We ran RPBE at r2SCAN's lattice on C<sub>Si</sub>-Cl<sub>i</sub> in Si (charge +1, C1 symmetry, local vibrational mode: the 2nd highest of 3, mainly a stretch of Si-C) and found that its harmonic wavenumber (64-site cell, one k-point) is 598 cm-1.

When the band of the antisymmetric C-H stretch of CH3 bonded to N (mixed with the antisymmetric C-H stretch of CH3 bonded to Si; the higher in wavenumber of 2 such; 2 modes per cell) at the reacting site after the step O-H* + SiMe3(NMe2) → O-SiMe2(NMe2)* + CH4 on a-SiO<sub>2</sub> terminated by OH at an areal density of 4.1 nm⁻² (1.5 nm² cell) is calculated with rev-vdW-DF2 (remark: such values missed their lab check in r2SCAN+rVV10; one small patch, and a learned potential made the glass; the product may have lower forms), the harmonic wavenumber (intensity-weighted mean) is 3033 cm-1.